crystal & space group & functional & volume-specific absorption cross-section σ_abs/V of a small sphere in H₂O (400–700 nm) [μm²/μm³] & volume-specific absorption cross-section σ_abs/V of a small sphere in H₂O (700–1350 nm) [μm²/μm³] \\
\hline
GaCu3Y2 & Fmmm & r2SCAN & 35 & 3.8 \\